Computed values

crystal, space group, system, theory, remark, result
clean AlN(10-10), -, "surface Al atom (bonded to 3 N, and to Cl of the adsorbate; 0.1 Å below the adsorbate-free surface's top heavy atom) beside intact adsorbed Cl2, coverage 1.08 per nm²", PBEsol ΔSCF on r²SCAN+rVV10 geometries, "its lab check passed, but had no case like this; at best metastable, as a reacted form is lower", Al 2p3/2 binding energy shift relative to the substrate peak 0.78 eV
Cl/Si(100)-(2×1) with Cl-Si-Si-Cl dimers, -, "etch step (*Si)2(*SiCl)SiCl + Cl(g) → Si-Cl-Si, with the radical bridging the two atoms whose bond has parted (Cl• breaking the Si-Si dimer bond; doped with As; As in place of a subsurface Si, two bonds from the site), 1.18 nm² cell", RPBE//r²SCAN+rVV10, "not checked against measurements; a state is metallic, and so sensitive to the k-mesh; for very heavy doping, and the dopant's effect is uncertain by about 0.1 eV; without the halogen atom's spin-orbit coupling", reaction energy ΔE_r (product relative to isolated reactants) -0.47 eV
the gas-phase silylation Ta(CH3)3Cl2 + Si2H6 → Ta(SiH3)(CH3)2Cl2 + SiH3CH3, -, -, ωB97M-V on a saddle from the learned potential OrbMol-v2, not checked against measurements; DFT didn't confirm this saddle, E_el(TS) − ΣE_el(isolated reactants) for the singlet path 129.9 kJ/mol
4H-SiC, -, "Ti_Si–Be_Si complex, 4H polytype, charge 0, spin 1, on the hexagonal site of Si and the quasi-cubic site of Si, about Cs symmetry, nucleus: C with 3 Si at 1.86 to 1.87 Å and 1 Be at 2.05 Å, with the most spin, mean of 2 alike", PBEsol on HSE06 geometries, -, carbon-13 contact hyperfine coupling 17.9 MHz; anisotropic ¹³C HFC A_aniso (A∥ = A_iso + 2A_aniso) 13.6 MHz; net unpaired spin inside the atomic Voronoi polyhedron 0.323 electrons
reaction of B(NH2)2(NHB(NH2)2) with H2O in water to form B(NH2)3 and B(OH)(NH2)2, -, "undissociated molecules at 1 mol/L in pure water, no explicit solvent", r²SCAN-D4/SMD//B3LYP-D4, checked against only a few measurements, change in Gibbs energy on reaction at 25 °C -47.7 kJ/mol
"thermal ALD of Ni2Al3 on its own Al-terminated (10-11) surface, Ni(CH2CHCH2)Cp then AlCl3 then H2", -, "doses: 10 Pa for 2 s then 100 Pa for 10 s then 100 Pa for 10 s, with 5 s purges", a mean-field microkinetic model on RPBE//rev-vdW-DF2 (worse than guessing on published processes), "this model missed its lab check; growth from the precursor alone may be false; the model has no sink for the precursor's carbon, so any that stays limits growth; no growth of Ni2Al3, with solid C favoured; that may be false, as this functional puts deposition too far uphill; not yet steady", net Al gain per ALD cycle at a substrate temperature of 400 °C -0.017 atoms/nm²; net Ni gain per ALD cycle at a substrate temperature of 400 °C 0.019 atoms/nm²
non-defective Si–O bond near the interface of amorphous SiO2 on the β-Ga2O3(-201) surface, -, "1.7 Å into the amorphous SiO2 from interface 1, total charge 0, reaction: Si-O + HF → Si-F + H-O", HISS, "one path at one site in one model; the bonds that change differ from those named; an end point may not be fully relaxed; the top is that of the reactants' approach, before the bond breaks; not checked against measurements", energy of the transition state with respect to the neutral site plus free HF 0.95 eV
corundum (Al2O3), -, "Zr_Al–Y_Al complex, charge -1, spin 1, about C1 symmetry, nucleus: Al with 6 O at 1.84 to 2.02 Å, 3.55 Å from the atom with the most spin", HSE06, -, quadrupole coupling constant C_Q(²⁷Al) -7.47 MHz; EFG asymmetry parameter η 0.23; net unpaired spin inside the atomic Voronoi polyhedron 0.004 electrons; spin-up minus spin-down s occupation in the atom's PAW sphere 0.002 electrons; integrated p spin density inside the atomic PAW sphere 0.002 electrons; d-orbital spin population in the atom's PAW sphere 0.001 electrons
Al(CH3)3 adsorbed on Ru(0001) precovered with 11.8 F per nm², -, 1.02 nm² cell, rev-vdW-DF2, this method missed its lab check on clean surfaces; it may split as it lands; an adsorbed state may be short-lived; it binds differently on the clean surface, change in adsorption energy relative to the clean surface (positive = weaker binding) 0.16 eV
"H-covered Si(001)-2×1, strained by −1.5% in its plane", -, "neutral Bi atom on Si's site, 2.29 nm² cell", rev-vdW-DF2//r²SCAN+rVV10, r2SCAN+rVV10 missed its lab check, "segregation energy from the ninth to the second atomic layer, negative if favourable -0.23 eV; E_seg(9→3), inter-row site, negative = favourable -0.13 eV; segregation energy from layer 9 to layer 3 (beneath a dimer row), negative if favorable 0.06 eV; layer-9-to-layer-4 segregation energy, inter-row position, negative values favour segregation -0.15 eV; energy of the atom in the fourth layer under a dimer row relative to the ninth layer 0.18 eV; ΔE(9→6), negative when favorable 0.00 eV"
CuCl surface with (110) orientation, -, "reaction Cu* + NMe3(g) → Cu(NMe3)* at a top Cu atom (originally bonded to 3 Cl), 1.60 nm² cell", HSE06-D3(BJ)//r²SCAN+rVV10, "not checked against measurements; the whole slab distorted, so it may not be the real surface", reaction energy of ligand uptake -0.89 eV
one Cs atom on a free-standing 1H-MoTe2 monolayer with a top-bottom Te vacancy pair at the closest possible separation, -, at the transition state for passing through, r²SCAN+rVV10, -, energy required to deform the sheet 2.30 eV
the gas-phase protolysis RuHCl(CO)3 + H2 → RuH2(CO)3 + HCl, -, -, r²SCAN-D4//ωB97X-D3(BJ), the same calculation in ωB97M-V missed its lab check on transition metals' reaction enthalpies, reaction enthalpy ΔH_r (298 K) 84.5 kJ/mol
"(Mg, Hf) co-doped layered hexagonal AlN with 8.33% Mg and 8.33% Hf on the cation sites, layers held flat", -, "clamped to the wurtzite phase's (0001) plane at -1% biaxial strain, one quasi-random Al40Mg4Hf4N48 cell", r²SCAN+rVV10, not checked against measurements, relative energy with respect to the wurtzite film 396.7 meV per formula unit
gaseous As(vinyl), -, name: vinylarsenic, G0W0@ωB97X-D3(BJ)//ωB97X-D3(BJ), not checked against measurements, "E_B of occupied level 13 (numbered from the HOMO, degenerate levels grouped) 20.5 eV; E_B of occupied level 14 (numbered from the HOMO, degenerate levels grouped) 24.6 eV"
monoclinic ZrO2 (P21/c) with uncompensated O vacancies on 3.12% of O sites, -, "clamped to the polar phase's (111) plane at +2% biaxial strain, in its own lowest orientation, Zr32O62 cell", LDA, not checked against measurements, total energy relative to the ferroelectric orthorhombic (Pca2_1) film -9.8 meV per formula unit
antipolar orthorhombic (Pbca) ZrO2 with Ba on 6.25% of the cation sites and W on 6.25% of the cation sites, -, "stress-free, one quasi-random Zr28Ba2W2O64 cell", HSE06 on r²SCAN+rVV10 geometries, not checked against measurements, "energy of the highest filled state with respect to the polar Pca2_1 phase's, with the anions as the alignment reference 0.27 eV; lowest unoccupied level relative to that of the polar Pca21 phase, aligned at the anions -0.20 eV"
amorphous In-Ga-O with In:Ga = 2:1, -, "O atom (bonded to 1 In and 2 Ga at 1.86 to 2.10 Å), defect-free, quenched sample 7", LAK on r²SCAN geometries, such values missed their lab check; a learned potential made the glass, electric quadrupole coupling constant C_Q of the O-17 nucleus 4.09 MHz
reaction AlCl3* → AlCl2* + Cl* on Al-terminated θ-CuAl2(001) precovered with 2.2 hfac per nm², -, "1.83 nm² cell, hfac: hexafluoroacetylacetonate", harmonic transition-state theory on r²SCAN+rVV10//rev-vdW-DF2, "the same calculation in rev-vdW-DF2 missed its lab check on clean surfaces' barriers; the surface itself rearranges; counts from the reactant's rearranged layer; the search may have missed a lower arrangement of the layer; may be too fast, as any rise to the separated fragments isn't counted", "log10(reaction probability per collision from the gas) at 300 °C, site blocking by the layer ignored 0.0"
NH2-terminated α-cristobalite SiO2(101) at 4.9 NH2 nm⁻², -, "etch step (*O)3Si(NH2) + HCl(g) → (*O)2SiCl(NH2) + *OH (HCl breaking the Si-O back bond), 1.63 nm² cell", RPBE//r²SCAN+rVV10, "not checked against measurements; a proton is already shared or passed in the adsorbed state; the surface is metastable, as it has a lower form", initial-state adsorption energy E_ad (negative for binding) -0.35 eV
tantalum carbide (Ta2C), P-3m1, "dissolved Cd, rich limits set by the pure elements or spontaneous vacancies, ignoring other compounds", PBEsol on r²SCAN geometries, the same calculation in r2SCAN missed its lab check, "Ta-rich equilibrium activation enthalpy of diffusion via V_Ta, with its most stable site as the zero of energy 8.50 eV; C-rich equilibrium activation enthalpy of diffusion via V_Ta, with its most stable site as the zero of energy 7.50 eV"
Si–Si bond rupture on H₂O attack in aqueous medium (silicon represented by the cluster SiH2(SiH3)–SiH3), -, "1 further explicit water, in pure water, direct path with no adduct", B3LYP-D4/C-PCM, this method missed its lab check, "Gibbs free energy rise ΔG (25 °C, between the two barrier-defining points of ωB97M-V) 171.7 kJ/mol"
Si-O scission by HF(aq) + H3O⁺(aq) in Si(OH)3-OGa(OH)2(H2O) (Ga silicate cluster), -, "3 further explicit waters, etchant at 1 mol/L, its parts already together, associative path", ωB97M-V/SMD//B3LYP-D4, "this method missed its lab check; includes the metal's uptake of water; the metal may hold too few waters; forms with a further bridge, which can be much lower, were left out", "electronic energy of the reactant complex relative to the isolated reactants -139.7 kJ/mol; ΔE‡_el (separated reactants → TS1, Si-F bond formation) -106.3 kJ/mol; first-intermediate (adduct) electronic energy relative to the free reactants -114.5 kJ/mol; electronic energy of the second transition state (2 hydrogen transfers) with respect to the isolated reactants -89.8 kJ/mol; electronic energy of the second intermediate (adduct) relative to the isolated reactants -114.3 kJ/mol; electronic energy of the hydrogen-transfer transition state (TS3) referenced to the infinitely separated reactants -79.8 kJ/mol"
gas-phase dissociative ionization e⁻ + W(O)Et4 → WEt4 + O⁺ + 2 e⁻, -, -, r²SCAN-D4//ωB97X-D3(BJ), not checked against measurements, reaction threshold energy from thermochemistry at 0 K 20.27 eV